Relaxed structures from a DFT study of B on Ga's site at the Ga core of the 30° Shockley partial in GaAs (F-43m)

They can include metastable forms and reference structures, such as a clean host or a free molecule. Learned potentials proposed many of the starting structures, and made any amorphous part.

The defect in the perfect supercell (As288BGa287), relaxed in r2SCAN:
576
Lattice="20.8284 -19.6372 0 20.8284 19.6372 0 0 0 16.0337" pbc="T T T"
As 20.829 -17.183 -0.001
Ga 23.144 -16.362 -0.001
As 16.201 -13.917 -0.001
As 23.148 -13.907 -0.001
Ga 18.514 -13.095 -0.001
As 11.572 -10.64 0
As 18.517 -10.639 -0.001
Ga 13.886 -9.821 0
Ga 20.832 -9.818 -0.001
As 13.887 -7.365 0
As 20.837 -7.363 0
Ga 9.255 -6.547 0.001
Ga 16.202 -6.546 0
Ga 23.154 -6.545 -0.001
As 9.256 -4.092 0
As 16.2 -4.09 0
As 23.146 -4.091 0
As 30.088 -4.093 -0.001
As 37.026 -4.092 0
Ga 4.627 -3.273 0
Ga 11.571 -3.273 0
Ga 18.514 -3.27 0
Ga 25.46 -3.273 -0.001
As 4.628 -0.818 0
As 11.571 -0.817 0
As 18.513 -0.814 0.001
As 25.458 -0.818 0
As 39.339 -0.821 0
Ga -0.003 0 -0.001
Ga 6.942 0.002 0
Ga 13.885 0.002 0
Ga 20.828 0.002 0.001
Ga 27.773 -0.003 -0.001
As 6.943 2.458 0
As 13.884 2.458 0
As 20.827 2.457 0.001
As 27.772 2.452 0
Ga 9.257 3.278 -0.001
Ga 16.197 3.28 0.001
Ga 23.142 3.274 0
Ga 30.09 3.262 -0.001
As 9.259 5.733 0
As 16.196 5.736 0
As 23.141 5.728 0.001
As 30.088 5.719 0
Ga 11.572 6.549 -0.001
Ga 25.456 6.545 0
Ga 32.401 6.541 0
Ga 18.512 6.55 0
As 11.572 9.004 0
As 18.509 9.004 0.001
As 25.455 9 0.001
Ga 20.824 9.819 0
Ga 27.77 9.815 0
As 20.819 12.274 0
As 27.768 12.271 0.001
Ga 23.136 13.091 0.001
As 23.14 15.546 0
Ga 18.512 16.364 -0.001
Ga 33.55 -6.54 1.928
Ga 19.672 -16.364 2.004
As 19.675 -13.909 2.003
As 26.615 -13.908 2.004
Ga 15.044 -13.096 2.003
Ga 21.99 -13.089 2.003
As 15.045 -10.64 2.004
As 21.993 -10.634 2.002
As 28.931 -10.635 2.003
Ga 10.414 -9.822 2.005
Ga 17.36 -9.82 2.004
Ga 24.31 -9.815 2.001
As 10.413 -7.366 2.005
As 17.361 -7.364 2.004
As 24.327 -7.361 1.995
As 31.245 -7.364 2.004
Ga 12.729 -6.547 2.005
Ga 19.677 -6.544 2.004
Ga 26.652 -6.546 1.986
As 5.784 -4.092 2.005
As 12.728 -4.091 2.005
As 19.673 -4.088 2.005
As 26.62 -4.092 2.001
As 33.559 -4.093 2.004
Ga 8.098 -3.273 2.004
Ga 15.043 -3.272 2.005
Ga 21.988 -3.271 2.004
Ga 28.932 -3.275 2.004
Ga 35.871 -3.274 2.004
As 1.154 -0.82 2.003
As 8.099 -0.817 2.004
As 15.042 -0.816 2.005
As 21.986 -0.816 2.005
As 28.932 -0.823 2.001
As 35.871 -0.821 2.003
Ga 3.469 -0.001 2.004
Ga 10.413 0.003 2.004
Ga 17.355 0.005 2.006
Ga 24.301 0 2.005
Ga 31.256 -0.035 1.986
Ga 38.184 -0.002 2.005
As 31.25 2.428 1.995
As 3.471 2.454 2.004
As 10.414 2.459 2.003
As 17.354 2.461 2.006
As 24.299 2.455 2.005
As 38.186 2.453 2.004
Ga 5.785 3.274 2.004
Ga 12.728 3.279 2.004
Ga 19.67 3.277 2.005
Ga 26.615 3.271 2.004
Ga 33.558 3.263 2.001
As 12.726 5.735 2.003
As 19.668 5.732 2.005
As 26.614 5.726 2.005
As 33.558 5.719 2.003
Ga 8.101 6.548 2.005
Ga 21.983 6.547 2.005
Ga 28.93 6.54 2.004
Ga 15.029 6.583 1.988
As 21.98 9.002 2.005
As 28.928 8.996 2.005
As 15.016 9.05 1.97
Ga 10.416 9.82 2.004
Ga 17.341 9.83 1.997
Ga 24.296 9.818 2.005
As 17.301 12.281 1.97
As 24.293 12.273 2.005
Ga 19.632 13.092 1.987
Ga 26.609 13.089 2.006
As 19.664 15.546 2.003
Ga 21.98 16.362 2.003
As 20.829 -17.183 4.008
Ga 23.143 -16.364 4.008
As 16.203 -13.911 4.008
As 23.144 -13.909 4.008
Ga 18.517 -13.091 4.008
Ga 25.458 -13.091 4.008
As 11.573 -10.641 4.008
As 18.519 -10.636 4.008
As 25.46 -10.636 4.008
Ga 13.888 -9.821 4.008
Ga 20.834 -9.817 4.007
Ga 27.775 -9.819 4.008
As 13.889 -7.365 4.009
As 20.841 -7.362 4.005
As 27.779 -7.364 4.007
Ga 9.254 -6.548 4.01
Ga 16.204 -6.545 4.009
Ga 23.16 -6.545 4.002
Ga 30.09 -6.545 4.009
As 9.255 -4.092 4.009
As 16.201 -4.09 4.009
As 23.147 -4.091 4.007
As 30.088 -4.092 4.009
As 37.026 -4.092 4.008
Ga 4.624 -3.275 4.008
Ga 11.57 -3.272 4.009
Ga 18.515 -3.269 4.01
Ga 25.462 -3.275 4.007
Ga 32.401 -3.277 4.009
As 4.626 -0.82 4.008
As 11.57 -0.817 4.008
As 18.513 -0.812 4.011
As 25.461 -0.82 4.007
As 32.404 -0.825 4.007
As 39.342 -0.818 4.008
Ga -0.001 0 4.008
Ga 6.941 -0.001 4.008
Ga 13.884 0.004 4.008
Ga 20.828 0.003 4.01
Ga 27.776 -0.003 4.007
Ga 34.717 -0.003 4.008
As 6.942 2.455 4.008
As 13.883 2.46 4.008
As 20.826 2.458 4.01
As 27.774 2.451 4.007
As 34.716 2.451 4.008
Ga 9.256 3.274 4.008
Ga 16.193 3.292 4.004
Ga 23.142 3.274 4.01
Ga 30.092 3.257 4.002
Ga 37.03 3.272 4.008
As 9.256 5.729 4.008
As 23.14 5.729 4.01
As 30.09 5.715 4.005
As 16.186 5.753 3.998
Ga 11.569 6.55 4.008
Ga 25.456 6.545 4.01
Ga 32.402 6.54 4.007
Ga 18.506 6.555 4.006
As 11.571 9.003 4.008
As 18.5 9.01 4.003
As 25.453 9 4.01
Ga 13.882 9.832 4.001
Ga 20.817 9.823 4.006
Ga 27.77 9.814 4.01
As 13.872 12.283 3.97
As 20.8 12.277 3.998
As 27.766 12.27 4.011
Ga 16.186 13.091 4.001
Ga 23.122 13.091 4.003
As 23.137 15.545 4.008
Ga 18.51 16.365 4.008
Ga 19.672 -16.364 6.013
As 19.673 -13.909 6.013
As 26.614 -13.91 6.013
Ga 15.046 -13.093 6.013
Ga 21.988 -13.091 6.013
As 15.047 -10.638 6.013
As 21.989 -10.636 6.013
As 28.929 -10.637 6.013
Ga 10.415 -9.823 6.013
Ga 17.362 -9.818 6.013
Ga 24.304 -9.819 6.013
As 10.414 -7.367 6.013
As 17.366 -7.363 6.013
As 24.307 -7.364 6.013
As 31.245 -7.365 6.013
Ga 12.729 -6.547 6.013
Ga 19.684 -6.545 6.013
Ga 26.62 -6.546 6.013
Ga 33.557 -6.546 6.013
As 5.781 -4.093 6.013
As 12.729 -4.091 6.013
As 19.675 -4.089 6.013
As 26.617 -4.092 6.013
As 33.559 -4.093 6.013
Ga 8.097 -3.274 6.013
Ga 15.043 -3.27 6.013
Ga 21.99 -3.273 6.013
Ga 28.931 -3.274 6.013
Ga 35.872 -3.273 6.013
As 1.155 -0.819 6.013
As 8.098 -0.819 6.013
As 15.042 -0.814 6.013
As 21.988 -0.818 6.013
As 28.931 -0.82 6.013
As 35.873 -0.819 6.013
Ga 3.47 -0.001 6.013
Ga 10.412 0.001 6.013
Ga 17.353 0.013 6.013
Ga 24.304 -0.001 6.013
Ga 31.246 -0.005 6.013
Ga 38.186 0 6.013
As 31.247 2.449 6.013
As 3.471 2.454 6.013
As 10.413 2.456 6.013
As 17.349 2.473 6.013
As 24.302 2.454 6.013
As 38.187 2.454 6.013
Ga 5.785 3.273 6.013
Ga 12.726 3.277 6.013
Ga 19.666 3.281 6.013
Ga 26.617 3.27 6.013
Ga 33.56 3.27 6.013
As 12.726 5.732 6.013
As 19.662 5.736 6.013
As 26.615 5.725 6.013
As 33.56 5.724 6.013
Ga 8.1 6.546 6.013
Ga 28.933 6.534 6.013
Ga 15.037 6.56 6.013
Ga 21.978 6.55 6.013
As 15.033 9.015 6.013
As 21.974 9.005 6.013
As 28.93 8.992 6.013
Ga 10.414 9.818 6.013
Ga 17.349 9.824 6.013
Ga 24.291 9.819 6.013
As 17.34 12.277 6.013
As 24.28 12.274 6.013
Ga 19.656 13.092 6.013
Ga 26.601 13.089 6.013
As 19.666 15.546 6.013
Ga 21.981 16.364 6.013
As 20.829 -17.183 8.017
Ga 23.143 -16.364 8.017
As 16.203 -13.911 8.018
As 23.144 -13.909 8.017
Ga 18.517 -13.091 8.018
Ga 25.458 -13.091 8.018
As 11.573 -10.641 8.017
As 18.519 -10.636 8.018
As 25.46 -10.636 8.018
Ga 13.888 -9.821 8.017
Ga 20.834 -9.817 8.019
Ga 27.775 -9.819 8.018
As 13.889 -7.365 8.017
As 20.841 -7.362 8.021
As 27.779 -7.365 8.018
Ga 9.254 -6.548 8.016
Ga 16.204 -6.545 8.016
Ga 23.16 -6.545 8.024
Ga 30.091 -6.545 8.016
As 9.255 -4.092 8.017
As 16.201 -4.09 8.017
As 23.147 -4.091 8.018
As 30.088 -4.092 8.017
As 37.026 -4.092 8.018
Ga 4.624 -3.275 8.017
Ga 11.57 -3.272 8.017
Ga 18.515 -3.269 8.016
Ga 25.462 -3.275 8.019
Ga 32.401 -3.277 8.016
As 4.626 -0.82 8.018
As 11.57 -0.817 8.017
As 18.513 -0.812 8.015
As 25.461 -0.82 8.018
As 32.404 -0.825 8.018
As 39.342 -0.818 8.017
Ga -0.001 0 8.017
Ga 6.941 -0.001 8.017
Ga 13.884 0.004 8.017
Ga 20.828 0.003 8.016
Ga 27.776 -0.003 8.019
Ga 34.717 -0.003 8.018
As 6.942 2.455 8.017
As 13.883 2.46 8.017
As 20.826 2.458 8.015
As 27.774 2.451 8.018
As 34.716 2.451 8.018
Ga 9.256 3.274 8.017
Ga 16.193 3.292 8.022
Ga 23.142 3.274 8.016
Ga 30.092 3.257 8.024
Ga 37.03 3.272 8.018
As 9.256 5.728 8.017
As 23.14 5.729 8.015
As 30.09 5.715 8.02
As 16.186 5.753 8.028
Ga 11.569 6.55 8.017
Ga 25.455 6.545 8.016
Ga 32.402 6.54 8.018
Ga 18.506 6.555 8.02
As 11.571 9.003 8.018
As 18.501 9.01 8.023
As 25.453 9 8.015
Ga 13.882 9.832 8.024
Ga 20.817 9.823 8.02
Ga 27.77 9.814 8.015
As 20.8 12.277 8.028
As 27.766 12.27 8.015
Ga 16.186 13.091 8.025
Ga 23.122 13.091 8.022
As 23.137 15.545 8.017
Ga 18.51 16.365 8.017
As 13.872 12.283 8.056
Ga 19.672 -16.364 10.022
As 19.675 -13.909 10.022
As 26.615 -13.908 10.022
Ga 15.044 -13.096 10.023
Ga 21.99 -13.089 10.023
As 15.045 -10.64 10.022
As 21.993 -10.634 10.023
As 28.931 -10.635 10.023
Ga 10.414 -9.822 10.021
Ga 17.359 -9.82 10.022
Ga 24.309 -9.815 10.025
As 10.413 -7.366 10.02
As 17.361 -7.364 10.021
As 24.327 -7.361 10.03
As 31.245 -7.364 10.021
Ga 12.729 -6.547 10.02
Ga 19.677 -6.544 10.022
Ga 26.652 -6.546 10.04
As 5.784 -4.092 10.021
As 12.728 -4.091 10.021
As 19.672 -4.088 10.021
As 26.62 -4.092 10.024
As 33.558 -4.093 10.021
Ga 8.098 -3.273 10.021
Ga 15.043 -3.272 10.021
Ga 21.988 -3.271 10.022
Ga 28.932 -3.275 10.021
Ga 35.871 -3.275 10.022
As 1.154 -0.82 10.022
As 8.099 -0.817 10.022
As 15.042 -0.816 10.021
As 21.986 -0.816 10.021
As 28.932 -0.823 10.024
As 35.871 -0.821 10.023
Ga 3.469 -0.001 10.022
Ga 10.413 0.003 10.022
Ga 17.355 0.005 10.02
Ga 24.301 0 10.021
Ga 31.256 -0.035 10.04
Ga 38.184 -0.002 10.021
As 31.25 2.428 10.03
As 3.471 2.454 10.022
As 10.414 2.459 10.022
As 17.354 2.461 10.02
As 24.299 2.455 10.02
As 38.186 2.453 10.022
Ga 5.785 3.274 10.021
Ga 12.728 3.279 10.022
Ga 19.67 3.277 10.02
Ga 26.615 3.271 10.021
Ga 33.559 3.263 10.025
As 12.726 5.735 10.022
As 19.668 5.732 10.02
As 26.614 5.726 10.021
As 33.558 5.719 10.023
Ga 8.101 6.548 10.021
Ga 21.983 6.547 10.02
Ga 28.93 6.54 10.021
Ga 15.029 6.583 10.038
As 21.98 9.002 10.02
As 28.928 8.996 10.021
Ga 10.416 9.82 10.022
Ga 17.341 9.83 10.028
Ga 24.296 9.818 10.021
As 24.293 12.273 10.02
Ga 19.632 13.092 10.038
Ga 26.609 13.089 10.02
As 19.664 15.546 10.023
Ga 21.98 16.362 10.022
Ga 33.55 -6.54 10.097
As 15.017 9.051 10.056
As 17.301 12.281 10.056
As 20.829 -17.183 12.026
Ga 23.144 -16.362 12.027
As 16.2 -13.917 12.027
As 23.148 -13.907 12.027
Ga 18.514 -13.095 12.026
Ga 25.464 -13.085 12.028
As 11.572 -10.64 12.025
As 18.517 -10.639 12.026
As 25.471 -10.631 12.028
Ga 13.886 -9.821 12.025
Ga 20.832 -9.818 12.026
Ga 27.787 -9.809 12.032
As 13.887 -7.365 12.025
As 20.837 -7.363 12.026
As 27.833 -7.358 12.049
Ga 9.255 -6.547 12.025
Ga 16.202 -6.546 12.025
Ga 23.154 -6.545 12.027
As 9.256 -4.092 12.025
As 16.2 -4.09 12.025
As 23.146 -4.091 12.026
As 30.088 -4.093 12.026
As 37.026 -4.092 12.026
Ga 4.627 -3.273 12.025
Ga 11.571 -3.273 12.025
Ga 18.514 -3.27 12.025
Ga 25.46 -3.273 12.027
As 32.415 -0.879 12.049
As 4.628 -0.818 12.025
As 11.571 -0.817 12.025
As 18.513 -0.814 12.025
As 25.458 -0.818 12.025
As 39.339 -0.821 12.026
Ga -0.003 0 12.027
Ga 6.942 0.002 12.026
Ga 13.885 0.002 12.025
Ga 20.828 0.002 12.025
Ga 27.773 -0.003 12.027
Ga 34.711 -0.018 12.032
As 34.714 2.439 12.028
As 6.944 2.458 12.026
As 13.884 2.458 12.025
As 20.827 2.457 12.025
As 27.772 2.452 12.026
Ga 9.257 3.278 12.027
Ga 16.197 3.28 12.024
Ga 23.142 3.274 12.025
Ga 30.09 3.262 12.027
Ga 37.026 3.264 12.027
As 9.259 5.734 12.026
As 16.196 5.737 12.025
As 23.141 5.728 12.025
As 30.088 5.719 12.026
Ga 11.572 6.549 12.027
Ga 25.456 6.545 12.025
Ga 32.401 6.541 12.026
Ga 18.512 6.55 12.026
As 11.572 9.004 12.026
As 18.509 9.004 12.025
As 25.455 9 12.025
Ga 20.824 9.819 12.026
Ga 27.77 9.815 12.025
As 20.819 12.274 12.025
As 27.768 12.271 12.025
Ga 23.136 13.091 12.024
As 23.14 15.546 12.025
Ga 18.512 16.364 12.027
Ga 30.168 -6.54 12.061
Ga 32.422 -3.353 12.061
Ga 13.855 9.887 12.075
Ga 16.126 13.098 12.075
As 13.751 12.369 12.254
Ga 19.663 -16.376 14.03
As 19.669 -13.918 14.03
As 26.633 -13.89 14.03
Ga 15.043 -13.095 14.03
Ga 21.985 -13.094 14.03
As 15.044 -10.64 14.03
As 21.99 -10.638 14.03
As 28.975 -10.59 14.03
Ga 10.414 -9.822 14.03
Ga 17.359 -9.819 14.03
Ga 24.306 -9.818 14.03
Ga 31.303 -9.752 14.03
As 10.413 -7.366 14.03
As 17.361 -7.364 14.03
As 24.315 -7.363 14.03
As 31.511 -7.269 14.03
Ga 12.728 -6.547 14.03
Ga 19.676 -6.545 14.03
Ga 26.634 -6.548 14.03
B 33.556 -6.545 14.03
As 33.557 -4.376 14.029
As 5.784 -4.092 14.03
As 12.728 -4.091 14.03
As 19.672 -4.089 14.03
As 26.618 -4.093 14.03
Ga 35.829 -3.352 14.03
Ga 8.098 -3.273 14.03
Ga 15.043 -3.272 14.03
Ga 21.987 -3.272 14.03
Ga 28.931 -3.275 14.03
As 35.844 -0.878 14.03
As 1.158 -0.816 14.03
As 8.099 -0.818 14.03
As 15.042 -0.816 14.03
As 21.985 -0.817 14.03
As 28.931 -0.822 14.03
Ga 3.474 0.005 14.03
Ga 10.413 0.001 14.03
Ga 17.355 0.005 14.03
Ga 24.3 0 14.03
Ga 31.251 -0.019 14.03
Ga 38.163 -0.033 14.03
As 31.247 2.438 14.03
As 38.175 2.43 14.03
As 3.478 2.462 14.03
As 10.414 2.457 14.03
As 17.354 2.461 14.03
As 24.299 2.455 14.03
Ga 5.794 3.287 14.03
Ga 12.728 3.275 14.03
Ga 19.67 3.276 14.03
Ga 26.615 3.271 14.03
Ga 33.558 3.265 14.03
As 12.728 5.73 14.03
As 19.669 5.73 14.03
As 26.614 5.726 14.03
As 33.558 5.721 14.03
Ga 21.984 6.547 14.03
Ga 28.93 6.54 14.03
Ga 8.123 6.58 14.03
Ga 15.04 6.551 14.03
As 15.04 9.005 14.03
As 21.982 9.001 14.03
As 28.928 8.996 14.03
Ga 17.353 9.822 14.03
Ga 24.297 9.818 14.03
As 17.352 12.275 14.03
As 24.293 12.273 14.03
Ga 19.667 13.094 14.03
Ga 26.61 13.09 14.03
As 19.671 15.547 14.03
Ga 21.985 16.366 14.03
As 13.751 12.369 15.806
Ga 25.464 -13.085 16.032
As 25.471 -10.631 16.031
Ga 27.787 -9.809 16.027
As 27.833 -7.358 16.01
Ga 30.169 -6.54 15.998
Ga 32.422 -3.353 15.998
As 32.415 -0.879 16.01
Ga 34.711 -0.018 16.027
As 34.714 2.439 16.031
Ga 37.026 3.264 16.032
Ga 13.855 9.887 15.984
Ga 16.126 13.098 15.984
